Simulation summary

Task: estimate the r2SCAN+rVV10 result for monoclinic PmTmCl3 (No. 12) (remark: 4f levels left out).
Answer: energy above hull 5 meV/atom and density 5.38 g/cm³